{"compound": "KFe2IO6", "space_group": "R3", "method": "DFT-PBEsol", "net spin moment [μ_B/atom]": 0.00}
{"compound": "Mg2Pb2SSe3", "space_group": "P3m1, no. 156", "method": "PET-OMAD-S (machine-learned potential)", "volume [Å³/atom]": 30.9}